Computed values

* CsCoFeO4 (P312): r2SCAN+U energy of formation -1.43 eV per atom
* triclinic S₂Se₂SnTl₄ (P1̄, no. 2): r2SCAN+rVV10 volume 29.9 Å³ per atom
* orthorhombic O₄TiV (Cmc2₁, no. 36): r2SCAN+rVV10 (remark: the magnetic order is undecided) largest atomic moment 0.79 μB
* monoclinic O₇Pb₂S₃ (Cm, no. 8): PBE calculated least direct gap 3.38 eV
* NiPd3Zn (P4/nmm): r2SCAN (remark: the magnetic order is undecided) net moment 0.00 μB per atom
* orthorhombic ordered TlBr₀.₅Cl₀.₅ (Amm2, no. 38): r2SCAN+rVV10 energy of formation -1.06 eV per atom
* Tl2CdHfSe4 (I-42m): r2SCAN+rVV10 density 7.59 g/cm³, energy above competing phases 72 meV/atom, cohesive energy 3.82 eV/atom
* NaNb2O4 (F-43m): r2SCAN volume 12.4 Å³ per atom